Crystal  Symmetry  Theory  Calculated smallest direct gap [eV]
TlGaTi₂S₆  #25  PBE0  2.626
Na₅Cl₄I  #123  HSE03  3.611
In₄Te₂SeS  #156  HSE06@PBE  0.742
CdHgZn₂S₄  #156  GW (G0W0 from PBE)  1.430